Calculations on the intrinsic stacking fault (ISF) on (111) in SiC [F-43m] (under 2% compressive biaxial strain in the plane) with HSE06 on r2SCAN geometries (remark: not checked against measurements) yield a fault energy per unit area of -11.9 mJ/m².